First-principles data

## DyCuPb (space group P4222)
HISS results
remark: doubtful: it includes the strain energy of another functional's geometry
energy relative to the ordered F-43m structure: -296.1 meV atom⁻¹

## NiPdScCd (space group P4/nmm)
RPA@r2SCAN results
energy relative to the ordered F-43m structure: -42.44 meV atom⁻¹

## AlIrTiCa (space group P4_222)
optB88-vdW results
remark: doubtful: it includes the strain energy of another functional's geometry
energy relative to the ordered F-43m structure: 94.45 meV atom⁻¹

## GaAuLaCa (space group P4_2/mmc)
r2SCAN results
remark: doubtful
energy relative to the ordered F-43m structure: 28.08 meV atom⁻¹

## AlIrTcTa (space group P4/nmm)
RPA@r2SCAN results
energy relative to the ordered F-43m structure: 15.14 meV atom⁻¹

## PtCoMnMg (space group P-42m)
HSE12 results
remark: doubtful: it includes the strain energy of another functional's geometry
energy relative to the ordered F-43m structure: 36.82 meV atom⁻¹

## LiNbCoAl (space group P42/mmc)
MS0 results
remark: doubtful: it includes the strain energy of another functional's geometry
energy relative to the ordered F-43m structure: 153.2 meV atom⁻¹

## BaPbHfNbO6 (space group P4/nmm)
vdW-DF-cx results
remark: doubtful: it includes the strain energy of another functional's geometry
energy relative to the ordered F-43m structure: 3.997 meV atom⁻¹

## CdBaNaSb (space group P4_2/mmc)
SevenNet-0 (machine-learned potential) results
energy relative to the ordered F-43m structure: 22.01 meV atom⁻¹

## HfCoPdIn (space group P42/mmc)
BEEF-vdW results
remark: doubtful: it includes the strain energy of another functional's geometry
energy relative to the ordered F-43m structure: -14.32 meV atom⁻¹

## HgRbCsTe (space group P-43m)
LAK results
energy relative to the ordered F-43m structure: -7.998 meV atom⁻¹

## SnRbCsI6 (space group P4/nmm)
HSE06 results
remark: doubtful: it includes the strain energy of another functional's geometry
energy relative to the ordered F-43m structure: -0.899 meV atom⁻¹

## LiTiPtGa (space group P4/nmm)
LDA (VWN) results
remark: doubtful: it includes the strain energy of another functional's geometry
energy relative to the ordered F-43m structure: 296.9 meV atom⁻¹

## ZnMgC (space group P4_2/mmc)
r2SCAN0 results
remark: doubtful: it includes the strain energy of another functional's geometry
energy relative to the ordered F-43m structure: 74.21 meV atom⁻¹

## AlYLaMg (space group P-43m)
HSE03 results
remark: doubtful: it includes the strain energy of another functional's geometry
energy relative to the ordered F-43m structure: 18.34 meV atom⁻¹

## LiZrCoPb (space group P4/nmm)
r2SCAN+rVV10 results
remark: doubtful: a missing or small moment may come from starting with too little spin, or none
energy relative to the ordered F-43m structure: 167.5 meV atom⁻¹

## ZrAuIn (space group P42/mmc)
RPA@r2SCAN results
energy relative to the ordered F-43m structure: 333.8 meV atom⁻¹

## ZrIrAs (space group P-43m)
LDA results
remark: doubtful: it includes the strain energy of another functional's geometry
energy relative to the ordered F-43m structure: 402.3 meV atom⁻¹

## BaSrHgGe (space group P4/nmm)
SevenNet-l3i5 (machine-learned potential) results
energy relative to the ordered F-43m structure: 38.30 meV atom⁻¹

## MoMnAs (space group P4/nmm)
PET-OMat-S (machine-learned potential) results
energy relative to the ordered F-43m structure: 248.3 meV atom⁻¹

## AgSnBi (space group P4/nmm)
HSE06 results
remark: doubtful: it includes the strain energy of another functional's geometry
energy relative to the ordered F-43m structure: -1.520 meV atom⁻¹

## AlCoIrMn (space group P4/nmm)
HSE06 results
remark: doubtful: it includes the strain energy of another functional's geometry
energy relative to the ordered F-43m structure: -10.63 meV atom⁻¹

## RuIrMnTi (space group P4/nmm)
HSE03 results
remark: doubtful: it includes the strain energy of another functional's geometry
energy relative to the ordered F-43m structure: -20.76 meV atom⁻¹

## MgZrCoIn (space group P42/mmc)
r2SCAN results
remark: doubtful: it includes the strain energy of another functional's geometry
energy relative to the ordered F-43m structure: 127.1 meV atom⁻¹